Relaxed structures from a DFT study of interstitial H near the interface of orthorhombic Hf0.5Zr0.5O2(100) on amorphous Al2O3

They can include metastable forms and reference structures, such as a clean host or a free molecule. Learned potentials proposed many of the starting structures, and made any amorphous part.

A periodic cell (Al54HHf25O181Zr25, charge +1), relaxed in r2SCAN:
286
Lattice="11.3069 0 0 0.0483 11.343 0 0 0 24.4208" pbc="T T T"
O 7.115 3.965 0.018
O 6.203 1.601 0.071
O 3.62 8.193 0.107
O 7.494 8.733 0.134
O 4.489 10.789 0.091
O 1.385 3.42 0.158
O 4.696 4.493 0.216
O 8.614 6.144 0.158
O 10.078 10.101 0.367
O 9.013 2.193 0.508
O 11.127 6.465 0.519
O 1.814 10.992 0.524
Zr 6.437 11.093 0.916
Zr 4.141 6.396 1.043
Zr 1.914 1.659 1.122
Zr 8.869 4.27 1.129
Zr 11.103 8.344 1.212
Hf 5.545 3.048 1.439
Hf 1.074 5.08 1.407
Hf 9.884 0.63 1.529
Hf 7.54 7.23 1.502
Hf 3.254 9.739 1.452
O 3.793 1.828 1.794
O 8.183 10.95 1.962
O 10.651 4.055 2.072
O 1.553 8.588 2.055
O 5.923 6.186 2.232
O 9.443 7.935 2.413
O 0.42 1.144 2.491
O 7.315 3.425 2.543
O 2.798 5.647 2.523
O 5.099 10.214 2.462
O 6.081 1.221 2.676
O 3.869 8.009 2.739
O 1.64 3.401 2.771
O 8.367 5.685 2.794
O 10.609 10.258 2.829
O 0.376 6.398 3.113
O 2.65 10.939 3.123
O 9.406 1.761 3.216
O 4.884 3.939 3.214
O 7.104 8.539 3.152
Zr 4.356 0.655 3.694
Zr 8.838 9.657 3.675
Zr 11.157 2.901 3.768
Zr 2.111 7.428 3.78
Zr 6.589 5.149 3.865
Hf 7.566 1.886 4.029
Hf 3.075 4.092 4.1
Hf 9.878 6.364 4.074
Hf 5.318 8.675 4.084
Hf 0.806 10.911 4.081
O 3.168 2.02 4.619
O 7.717 11.12 4.593
O 9.994 4.328 4.661
O 5.457 6.632 4.715
O 0.957 8.871 4.653
O 0.147 1.289 5.136
O 2.422 5.83 5.136
O 9.199 8.102 5.098
O 4.703 10.424 5.122
O 6.954 3.551 5.183
O 5.805 1.361 5.32
O 1.314 3.562 5.399
O 8.105 5.831 5.391
O 3.563 8.13 5.382
O 10.353 10.377 5.405
O 8.81 1.985 5.836
O 4.346 4.286 5.841
O 11.123 6.564 5.817
O 2.064 11.082 5.836
O 6.556 8.86 5.916
Zr 6.595 11.029 6.3
Zr 1.956 1.807 6.401
Zr 8.754 4.067 6.415
Zr 4.231 6.36 6.419
Zr 10.989 8.633 6.39
Hf 10.004 0.611 6.724
Hf 5.489 2.885 6.745
Hf 0.965 5.144 6.728
Hf 7.775 7.393 6.731
Hf 3.175 9.676 6.703
H 5.631 9.273 7.177
O 3.8 1.673 7.288
O 10.599 3.951 7.295
O 6.087 6.218 7.265
O 1.532 8.558 7.289
O 8.336 10.797 7.303
O 0.488 1.082 7.747
O 2.742 5.633 7.728
O 5.163 10.005 7.71
O 7.265 3.374 7.773
O 9.53 7.933 7.771
O 6.14 1.093 8.016
O 8.469 5.644 7.994
O 3.91 7.923 8.027
O 10.671 10.185 8.022
O 1.631 3.367 8.056
O 9.416 1.74 8.486
O 4.903 3.94 8.499
O 0.386 6.267 8.463
O 7.17 8.429 8.505
O 2.76 10.753 8.494
Zr 6.649 5.119 9.026
Zr 2.139 7.358 9.03
Zr 4.377 0.592 9.083
Zr 11.124 2.845 9.063
Zr 8.86 9.688 9.089
Hf 0.849 10.802 9.299
Hf 7.619 1.819 9.422
Hf 3.104 4.006 9.376
Hf 9.897 6.371 9.369
Hf 5.408 8.473 9.516
O 3.209 1.946 9.937
O 5.363 6.458 9.864
O 0.958 8.798 9.919
O 10.078 4.344 10.002
O 7.715 11.142 9.968
O 0.21 1.166 10.312
O 2.444 5.712 10.268
O 7.021 3.551 10.365
O 9.312 8.095 10.431
O 4.764 10.294 10.481
O 8.071 5.864 10.561
O 10.323 10.42 10.619
O 5.736 1.327 10.719
O 1.323 3.454 10.734
O 3.546 8.021 10.702
O 6.802 8.862 11.043
O 8.892 1.989 11.162
O 4.351 4.19 11.235
O 11.13 6.588 11.192
O 2.139 10.905 11.177
Zr 1.875 1.535 11.566
Zr 8.629 4.139 11.675
Zr 4.105 6.227 11.691
Zr 11.073 8.741 11.659
Zr 6.52 10.842 11.718
Hf 0.803 5.03 11.91
Hf 7.908 7.391 11.996
Hf 3.392 9.518 12.13
Hf 10.007 0.594 12.187
Hf 5.341 2.716 12.239
O 5.917 6.821 12.355
O 10.455 4.092 12.667
O 8.454 10.661 12.709
O 3.429 1.951 12.782
O 2.346 5.912 12.757
O 1.52 8.523 12.795
O 0.389 1.616 12.955
O 7.101 3.377 12.987
O 8.33 5.69 13.127
O 9.69 8.072 13.144
O 11.132 10.347 13.108
O 6.118 0.901 13.223
O 5.202 9.781 13.171
O 3.822 7.684 13.461
O 7.394 8.25 13.847
O 9.421 1.956 13.916
O 1.365 3.861 13.909
Al 5.634 7.787 13.909
O 2.871 10.441 13.903
Al 10.968 2.959 13.971
O 4.415 3.809 14.124
Al 2.11 7.151 14.073
Al 8.676 9.502 14.1
Al 2.896 2.901 14.197
Al 1.202 9.917 14.211
Al 7.923 2.729 14.39
O 0.317 6.359 14.48
Al 7.693 5.738 14.78
O 5.938 6.077 14.806
Al 10.196 7.357 14.764
Al 6.401 0.339 14.864
Al 4.21 9.952 15.023
Al 4.481 5.17 15.211
O 1.581 8.426 15.299
O 7.781 10.558 15.269
O 8.104 4.138 15.446
Al 0.968 4.948 15.419
O 2.76 5.807 15.366
O 10.044 9.061 15.404
O 6.977 1.831 15.515
O 5.274 8.533 15.495
O 2.336 2.12 15.569
O 10.81 3.85 15.604
O 0.77 10.989 15.637
O 8.929 6.611 15.75
O 5.053 11.333 15.807
Al 1.641 0.917 16.522
O 3.23 9.946 16.533
Al 11.012 9.98 16.598
Al 9.383 3.976 16.692
O 4.446 4.879 16.959
Al 6.114 8.152 17.009
Al 2.208 8.648 16.962
Al 8.203 10.308 16.971
Al 7.317 1.998 17.212
O 1.165 5.234 17.233
O 9.068 2.321 17.307
O 7.852 8.633 17.333
O 6.648 6.459 17.425
O 9.804 10.902 17.449
Al 2.924 5.665 17.48
Al 4.33 11.014 17.499
O 7.278 0.298 17.749
Al 8.558 6.892 17.681
O 0.448 1.392 17.761
O 3.101 7.389 17.767
O 0.719 9.19 17.819
O 2.781 0.652 17.863
Al 5.937 4.866 17.918
O 5.343 9.435 17.922
O 6.438 3.219 17.958
O 8.99 5.086 18.003
Al 10.093 1.187 18.251
O 10.331 7.17 18.257
Al 0.216 5.871 18.602
O 5.049 0.292 19.021
Al 1.631 1.11 19.177
O 3.108 5.365 19.302
Al 0.039 8.355 19.307
Al 6.889 0.118 19.466
O 1.217 7.022 19.487
Al 4.997 9.253 19.61
O 1.666 2.868 19.742
O 5.841 4.97 19.678
O 7.977 6.829 19.718
O 10.191 2.142 19.789
O 10.849 4.764 19.793
Al 3.06 7.262 19.757
O 3.215 9.228 19.834
O 4.989 7.511 19.866
O 8.784 0.2 19.984
Al 9.036 5.153 19.965
O 0.517 11.206 19.975
O 9.821 8.921 20.138
Al 3.049 3.898 20.238
O 4.439 2.844 20.303
O 8.107 3.72 20.318
Al 6.299 6.486 20.342
Al 4.424 1.094 20.446
O 6.807 1.636 20.372
Al 0.079 3.228 20.418
Al 6.26 3.389 20.429
O 6.434 10.023 20.354
O 2.744 0.571 20.522
Al 8.593 1.999 20.637
Al 2.048 10.262 20.744
Al 10.243 10.611 20.655
O 0.818 8.96 20.973
Al 8.897 7.717 21.14
O 9.306 6.014 21.574
O 3.034 7.19 21.802
O 2.516 4.309 21.934
O 4.999 0.314 21.962
O 0.209 2.776 22.125
O 6.41 6.282 22.08
O 7.744 8.724 22.056
Al 6.321 10.316 22.1
O 6.192 3.543 22.253
O 8.722 2.08 22.41
O 0.463 6.365 22.441
Al 0.274 8.123 22.405
O 2.776 10.117 22.419
O 10.285 10.592 22.406
Al 2.126 5.916 22.636
O 5.291 8.917 22.556
Al 3.587 8.571 22.796
Al 1.789 2.994 22.909
O 9.871 8.007 22.913
Al 3.642 0.155 23.105
Al 6.58 7.803 23.117
Al 7.239 2.51 23.337
Al 10.055 6.022 23.288
O 2.733 1.617 23.393
Al 10.179 2.484 23.419
Al 6.046 4.997 23.387
Al 8.85 9.605 23.4
O 7.439 10.897 23.371
O 10.033 4.245 23.77
O 0.821 8.954 23.825
Al 0.253 10.695 23.804
O 11.158 1.11 24.222
O 5.923 6.699 24.339
O 2.416 5.849 24.369

A periodic cell (Al54HHf25O181Zr25, charge +1), relaxed in r2SCAN:
286
Lattice="11.3069 0 0 0.0483 11.343 0 0 0 24.4208" pbc="T T T"
O 7.123 3.958 0.014
O 6.212 1.592 0.072
O 8.625 6.132 0.145
O 3.624 8.188 0.103
O 7.506 8.723 0.122
O 4.498 10.78 0.088
O 1.396 3.413 0.153
O 4.704 4.484 0.213
O 10.086 10.09 0.371
O 9.02 2.182 0.502
O 11.136 6.457 0.509
O 1.826 10.986 0.518
Zr 6.445 11.086 0.915
Zr 4.15 6.389 1.039
Zr 1.925 1.652 1.119
Zr 8.878 4.256 1.125
Zr 11.111 8.33 1.214
Hf 5.555 3.039 1.439
Hf 1.084 5.072 1.398
Hf 3.265 9.735 1.45
Hf 9.892 0.621 1.532
Hf 7.555 7.22 1.49
O 3.801 1.819 1.796
O 8.184 10.955 1.965
O 10.665 4.042 2.061
O 1.561 8.597 2.055
O 5.942 6.168 2.219
O 9.456 7.925 2.411
O 0.431 1.135 2.485
O 7.325 3.41 2.54
O 2.807 5.638 2.513
O 5.106 10.211 2.465
O 6.082 1.216 2.69
O 3.881 7.998 2.727
O 1.649 3.391 2.767
O 8.388 5.673 2.782
O 10.599 10.265 2.849
O 0.39 6.406 3.096
O 7.113 8.541 3.107
O 2.663 10.934 3.123
O 9.414 1.759 3.214
O 4.894 3.935 3.204
Zr 4.367 0.644 3.706
Zr 8.822 9.663 3.692
Zr 11.167 2.89 3.76
Zr 6.614 5.127 3.844
Zr 2.125 7.433 3.771
Hf 7.574 1.842 4.05
Hf 3.088 4.083 4.088
Hf 9.894 6.383 4.057
Hf 5.342 8.669 4.073
Hf 0.822 10.898 4.085
O 3.191 2.021 4.622
O 10.025 4.344 4.644
O 0.961 8.863 4.646
O 7.729 11.117 4.624
O 5.473 6.625 4.688
O 0.174 1.28 5.127
O 2.439 5.825 5.116
O 9.235 8.102 5.091
O 4.707 10.399 5.131
O 6.965 3.528 5.172
O 5.818 1.31 5.365
O 1.329 3.559 5.399
O 8.107 5.839 5.37
O 3.572 8.135 5.379
O 10.38 10.375 5.426
O 8.869 2.019 5.82
O 4.371 4.293 5.823
O 11.148 6.565 5.813
O 6.637 8.856 5.809
O 2.109 11.08 5.84
Zr 1.966 1.796 6.397
Zr 8.8 4.081 6.368
Zr 4.248 6.364 6.36
Zr 11.026 8.633 6.392
Zr 6.538 10.913 6.376
Hf 10.01 0.617 6.716
Hf 5.514 2.879 6.725
Hf 0.998 5.148 6.716
Hf 7.776 7.427 6.703
Hf 3.276 9.706 6.735
O 3.804 1.732 7.303
O 10.62 3.97 7.294
O 6.103 6.236 7.268
O 1.574 8.574 7.29
O 8.341 10.829 7.314
O 0.481 1.111 7.741
O 7.3 3.403 7.744
O 2.77 5.665 7.705
O 9.536 7.952 7.769
O 5.077 10.209 7.826
O 6.167 1.163 8.035
O 8.526 5.65 7.959
O 3.961 7.927 8.032
O 10.683 10.197 8.026
O 1.642 3.392 8.058
O 9.428 1.76 8.49
O 4.932 3.995 8.495
O 0.404 6.286 8.46
O 7.175 8.513 8.457
O 2.712 10.805 8.508
Zr 6.771 5.07 8.952
H 4.714 6.411 9.047
Zr 2.123 7.404 9.012
Zr 4.405 0.624 9.051
Zr 11.133 2.872 9.053
Zr 8.877 9.711 9.074
Hf 0.845 10.832 9.302
Hf 7.641 1.813 9.425
Hf 3.125 3.996 9.37
Hf 9.917 6.402 9.363
Hf 5.402 8.73 9.395
O 5.347 6.497 9.775
O 0.944 8.814 9.922
O 3.202 1.976 9.961
O 10.082 4.375 10.017
O 7.706 11.152 9.973
O 2.523 5.748 10.226
O 0.209 1.2 10.311
O 7.066 3.565 10.33
O 9.308 8.114 10.426
O 8.041 5.897 10.515
O 4.741 10.383 10.521
O 10.313 10.444 10.63
O 5.754 1.367 10.738
O 1.319 3.498 10.737
O 3.581 8.07 10.664
O 6.768 8.897 10.996
O 8.896 2.004 11.18
O 4.376 4.227 11.246
O 11.133 6.605 11.184
O 2.109 10.917 11.199
Zr 1.874 1.555 11.557
Zr 8.614 4.163 11.665
Zr 4.05 6.261 11.702
Zr 11.065 8.765 11.665
Zr 6.521 10.876 11.734
Hf 0.751 5.026 11.928
Hf 7.878 7.429 11.957
Hf 3.385 9.539 12.121
Hf 10.009 0.611 12.195
Hf 5.312 2.73 12.259
O 5.892 6.846 12.29
O 10.421 4.102 12.697
O 2.308 5.926 12.743
O 8.445 10.676 12.711
O 3.413 1.96 12.798
O 1.514 8.534 12.791
O 0.385 1.635 12.955
O 7.095 3.38 12.975
O 8.298 5.717 13.088
O 9.677 8.084 13.136
O 11.123 10.357 13.12
O 6.097 0.911 13.243
O 5.196 9.778 13.168
O 3.806 7.68 13.445
O 7.376 8.269 13.811
O 9.417 1.947 13.934
O 1.349 3.874 13.911
Al 5.621 7.807 13.876
O 2.87 10.445 13.906
Al 10.956 2.958 13.988
O 4.399 3.816 14.132
Al 2.089 7.16 14.071
Al 8.668 9.51 14.093
Al 2.877 2.912 14.208
Al 1.199 9.928 14.212
Al 7.915 2.728 14.38
O 0.301 6.366 14.475
Al 7.682 5.746 14.752
O 5.926 6.089 14.764
Al 10.182 7.368 14.755
Al 6.393 0.345 14.878
Al 4.205 9.956 15.026
Al 4.471 5.189 15.201
O 1.569 8.433 15.297
O 7.768 10.557 15.268
O 8.102 4.148 15.423
Al 0.957 4.958 15.42
O 2.749 5.821 15.352
O 10.032 9.068 15.401
O 6.973 1.839 15.517
O 5.265 8.531 15.481
O 2.313 2.139 15.58
O 10.803 3.856 15.612
O 0.765 10.995 15.638
O 8.91 6.621 15.729
O 5.044 11.338 15.814
Al 1.631 0.923 16.527
O 3.223 9.946 16.534
Al 11.005 9.984 16.595
Al 9.367 3.979 16.685
O 4.44 4.893 16.948
Al 6.105 8.152 16.997
Al 2.2 8.649 16.961
Al 8.197 10.307 16.969
Al 7.31 1.998 17.214
O 1.163 5.239 17.229
O 9.059 2.325 17.308
O 7.844 8.632 17.327
O 6.639 6.46 17.409
O 9.796 10.906 17.444
Al 2.92 5.669 17.482
Al 4.321 11.013 17.503
O 7.271 0.298 17.745
Al 8.548 6.894 17.675
O 0.439 1.391 17.765
O 3.096 7.392 17.763
O 0.712 9.193 17.815
O 2.775 0.653 17.863
O 6.426 3.224 17.946
Al 5.929 4.87 17.912
O 5.337 9.433 17.914
O 8.975 5.09 17.992
O 10.325 7.169 18.247
Al 10.083 1.188 18.252
Al 0.211 5.872 18.596
O 5.043 0.285 19.023
Al 1.626 1.109 19.181
O 3.105 5.365 19.299
Al 0.035 8.356 19.303
Al 6.887 0.116 19.463
O 1.213 7.022 19.481
Al 4.995 9.253 19.605
O 1.664 2.868 19.736
O 5.837 4.97 19.672
O 7.973 6.829 19.71
O 10.187 2.143 19.789
O 10.842 4.761 19.78
Al 3.057 7.264 19.757
O 3.213 9.228 19.828
O 4.986 7.51 19.861
O 8.784 0.2 19.977
Al 9.03 5.153 19.956
O 0.516 11.204 19.977
O 9.818 8.922 20.131
Al 3.047 3.896 20.233
O 4.438 2.841 20.299
O 8.102 3.719 20.31
Al 6.296 6.485 20.338
O 6.435 10.018 20.348
Al 4.422 1.092 20.448
O 6.805 1.636 20.363
Al 0.077 3.228 20.415
Al 6.257 3.389 20.428
O 2.741 0.571 20.522
Al 8.591 1.999 20.634
Al 2.047 10.26 20.744
Al 10.241 10.609 20.656
O 0.817 8.957 20.968
Al 8.899 7.714 21.136
O 9.306 6.01 21.564
O 3.033 7.187 21.794
O 2.518 4.304 21.929
O 5.003 0.307 21.959
O 7.744 8.722 22.047
O 0.214 2.769 22.119
O 6.412 6.276 22.073
Al 6.325 10.308 22.096
O 6.195 3.535 22.251
O 8.725 2.075 22.405
O 0.465 6.357 22.432
Al 0.276 8.116 22.401
O 2.78 10.111 22.415
O 10.283 10.586 22.407
Al 2.129 5.91 22.631
O 5.294 8.91 22.55
Al 3.59 8.565 22.794
Al 1.795 2.987 22.904
O 9.873 8.001 22.9
Al 3.647 0.147 23.105
Al 6.585 7.797 23.111
Al 7.245 2.503 23.337
Al 10.058 6.011 23.28
O 2.742 1.612 23.387
Al 10.184 2.472 23.415
Al 6.051 4.99 23.385
Al 8.855 9.598 23.398
O 7.442 10.89 23.369
O 10.04 4.234 23.761
O 0.824 8.945 23.82
Al 0.258 10.686 23.805
O 11.165 1.101 24.218
O 5.929 6.693 24.332
O 2.424 5.844 24.361

A periodic cell (Al54HHf25O181Zr25, charge -1), relaxed in r2SCAN:
286
Lattice="11.3069 0 0 0.0483 11.343 0 0 0 24.4208" pbc="T T T"
O 7.104 3.963 0.038
O 6.187 1.597 0.078
O 8.614 6.12 0.149
O 3.612 8.182 0.106
O 7.515 8.696 0.111
O 4.478 10.774 0.086
O 1.377 3.41 0.151
O 4.686 4.481 0.22
O 10.075 10.082 0.369
O 8.971 2.173 0.483
O 11.121 6.452 0.502
O 1.808 10.988 0.514
Zr 6.413 11.099 0.946
Zr 1.903 1.654 1.133
Zr 8.858 4.251 1.143
Zr 4.129 6.387 1.054
Zr 11.094 8.322 1.228
Hf 1.068 5.068 1.414
Hf 9.869 0.613 1.541
Hf 5.531 3.037 1.459
Hf 7.536 7.211 1.502
Hf 3.245 9.729 1.46
O 3.781 1.82 1.782
O 8.164 10.944 1.95
O 10.646 4.028 2.057
O 1.545 8.585 2.053
O 5.917 6.16 2.228
O 9.432 7.913 2.405
O 0.41 1.131 2.487
O 2.792 5.627 2.513
O 5.086 10.198 2.457
O 7.304 3.399 2.552
O 6.059 1.204 2.682
O 3.855 7.988 2.731
O 1.629 3.393 2.772
O 8.36 5.664 2.781
O 10.572 10.26 2.841
O 0.362 6.396 3.086
O 7.083 8.52 3.109
O 2.639 10.925 3.113
O 9.39 1.752 3.206
O 4.872 3.922 3.234
Zr 4.352 0.611 3.722
Zr 8.804 9.643 3.71
Zr 11.14 2.893 3.783
Zr 2.108 7.416 3.798
Zr 6.583 5.123 3.869
Hf 7.559 1.824 4.069
Hf 3.064 4.07 4.121
Hf 9.867 6.368 4.07
Hf 5.316 8.612 4.107
Hf 0.797 10.884 4.093
O 3.166 2.003 4.597
O 0.923 8.844 4.628
O 7.716 11.09 4.608
O 10 4.343 4.66
O 5.39 6.563 4.711
O 0.141 1.269 5.123
O 2.4 5.801 5.106
O 9.197 8.09 5.09
O 4.676 10.357 5.11
O 6.922 3.513 5.178
O 5.81 1.248 5.329
O 1.292 3.535 5.38
O 8.071 5.828 5.372
O 3.535 8.105 5.401
O 10.36 10.368 5.416
O 8.828 2.011 5.819
O 11.107 6.576 5.792
O 6.597 8.796 5.809
O 2.059 11.048 5.824
O 4.296 4.235 5.931
Zr 1.94 1.769 6.395
Zr 8.701 4.093 6.445
Zr 10.989 8.636 6.406
Zr 6.514 10.851 6.4
Zr 4.189 6.338 6.468
Hf 9.974 0.615 6.723
Hf 5.502 2.777 6.709
Hf 0.89 5.127 6.693
Hf 7.749 7.381 6.762
Hf 3.247 9.691 6.755
O 3.789 1.545 7.193
O 10.558 3.953 7.292
O 6.06 6.198 7.266
O 1.524 8.571 7.282
O 8.346 10.79 7.272
O 0.458 1.095 7.739
O 2.597 5.669 7.662
O 7.251 3.381 7.763
O 9.509 7.943 7.763
O 5.029 10.187 7.794
O 6.211 1.061 7.977
O 1.631 3.363 8.013
O 8.406 5.657 7.998
O 3.898 7.919 8.04
O 10.66 10.195 8.03
O 0.319 6.281 8.446
O 7.16 8.577 8.434
O 9.406 1.75 8.483
O 2.682 10.781 8.517
O 4.943 3.417 8.591
H 4.413 5.462 8.852
Zr 4.399 0.633 9.015
Zr 2.073 7.379 9.01
Zr 11.129 2.863 9.05
Zr 6.297 5.065 9.065
Zr 8.848 9.722 9.081
Hf 3.127 4.057 9.307
Hf 9.816 6.371 9.347
Hf 0.828 10.832 9.305
Hf 7.599 1.878 9.4
Hf 5.396 8.649 9.426
O 3.145 1.949 9.902
O 0.924 8.823 9.913
O 10.079 4.35 9.988
O 5.624 6.751 9.991
O 7.722 11.194 9.955
O 0.183 1.206 10.325
O 2.417 5.768 10.265
O 7 3.579 10.409
O 9.284 8.119 10.412
O 4.736 10.386 10.534
O 8.093 5.865 10.597
O 10.303 10.448 10.636
O 5.749 1.37 10.686
O 1.341 3.507 10.693
O 3.526 8.099 10.678
O 4.455 4.323 11.145
O 6.801 8.963 11.053
O 8.883 2.025 11.164
O 11.127 6.63 11.186
O 2.091 10.927 11.21
Zr 1.899 1.58 11.524
Zr 4.119 6.345 11.642
Zr 11.056 8.767 11.649
Zr 8.654 4.186 11.668
Zr 6.539 10.914 11.7
Hf 0.84 5.094 11.862
Hf 7.857 7.419 11.951
Hf 3.404 9.589 12.117
Hf 10.026 0.644 12.164
Hf 5.4 2.796 12.152
O 5.912 6.841 12.423
O 10.499 4.152 12.644
O 3.464 2.054 12.708
O 8.453 10.731 12.716
O 2.382 5.955 12.752
O 1.509 8.564 12.796
O 0.404 1.666 12.942
O 7.111 3.451 12.993
O 8.363 5.747 13.142
O 9.672 8.115 13.129
O 11.11 10.38 13.123
O 6.131 0.989 13.204
O 5.214 9.862 13.227
O 3.825 7.763 13.453
O 9.434 2.025 13.908
Al 10.986 3.013 13.941
O 1.394 3.897 13.935
Al 5.644 7.837 13.929
O 7.397 8.288 13.85
O 2.866 10.494 13.902
O 4.43 3.869 14.109
Al 2.115 7.205 14.052
Al 8.682 9.54 14.07
Al 2.932 2.936 14.164
Al 1.2 9.95 14.187
Al 7.92 2.763 14.375
O 0.32 6.409 14.477
Al 10.171 7.376 14.732
Al 6.406 0.363 14.824
Al 7.692 5.774 14.765
O 5.947 6.128 14.849
Al 4.225 9.994 14.996
Al 4.486 5.213 15.202
O 1.591 8.465 15.296
O 7.791 10.588 15.263
O 8.085 4.171 15.442
Al 0.975 4.997 15.4
O 2.77 5.864 15.375
O 10.037 9.075 15.409
O 7 1.84 15.505
O 2.421 2.08 15.515
O 5.273 8.566 15.513
O 10.812 3.906 15.589
O 0.777 11.006 15.637
O 5.032 0.015 15.81
O 8.931 6.627 15.761
Al 1.691 0.919 16.489
O 3.246 9.976 16.524
Al 11.026 9.982 16.585
Al 9.378 4.025 16.658
Al 2.225 8.673 16.95
O 4.451 4.904 16.956
Al 6.126 8.174 17.009
Al 8.224 10.332 16.955
Al 7.332 2.011 17.196
O 1.172 5.249 17.227
O 9.086 2.357 17.264
O 7.864 8.66 17.34
O 9.831 10.932 17.446
Al 2.928 5.69 17.464
O 6.651 6.487 17.451
Al 4.356 11.031 17.49
O 0.496 1.432 17.725
Al 8.562 6.909 17.679
O 7.317 0.319 17.765
O 3.097 7.41 17.776
O 0.728 9.195 17.817
O 2.805 0.665 17.856
O 6.449 3.237 17.928
Al 5.944 4.88 17.912
O 5.347 9.445 17.933
O 8.984 5.1 18.002
Al 10.14 1.242 18.162
O 10.336 7.171 18.261
Al 0.219 5.868 18.599
O 5.065 0.319 19.007
Al 1.651 1.108 19.163
O 3.107 5.366 19.295
Al 0.046 8.357 19.306
Al 6.895 0.114 19.475
O 1.214 7.015 19.494
Al 4.989 9.242 19.613
O 1.663 2.861 19.74
O 5.855 4.966 19.677
O 7.981 6.834 19.724
O 10.178 2.104 19.752
O 10.847 4.741 19.774
Al 3.055 7.26 19.761
O 3.212 9.224 19.836
O 4.985 7.503 19.871
Al 9.035 5.149 19.958
O 0.525 11.209 19.966
O 8.733 0.164 20.076
O 9.829 8.921 20.135
Al 3.041 3.901 20.236
O 4.437 2.854 20.316
O 8.119 3.706 20.312
Al 6.305 6.486 20.343
Al 4.443 1.1 20.446
O 6.788 1.645 20.365
Al 0.064 3.198 20.401
O 6.406 10.025 20.359
O 2.76 0.566 20.507
Al 6.266 3.395 20.454
Al 8.582 1.972 20.635
Al 2.049 10.264 20.744
Al 10.24 10.614 20.658
O 0.824 8.959 20.971
Al 8.906 7.714 21.146
O 9.312 6.002 21.567
O 3.033 7.185 21.801
O 2.501 4.306 21.93
O 4.998 0.312 21.966
O 7.736 8.72 22.041
O 0.198 2.756 22.109
O 6.411 6.27 22.079
Al 6.32 10.309 22.108
O 6.213 3.534 22.271
O 8.723 2.071 22.401
O 0.46 6.362 22.43
Al 0.27 8.122 22.404
O 2.778 10.112 22.413
O 10.303 10.584 22.409
Al 2.12 5.913 22.64
O 5.291 8.906 22.558
Al 3.586 8.566 22.803
Al 1.776 2.986 22.905
O 9.864 8.002 22.892
Al 3.638 0.152 23.109
Al 6.584 7.791 23.117
Al 10.053 6.004 23.293
O 2.722 1.61 23.375
Al 7.267 2.498 23.38
Al 10.171 2.468 23.419
Al 6.041 4.987 23.403
Al 8.843 9.595 23.407
O 7.434 10.884 23.381
O 10.028 4.225 23.766
O 0.817 8.939 23.827
Al 0.251 10.684 23.817
O 11.142 1.103 24.228
O 5.913 6.689 24.335
O 2.408 5.84 24.367
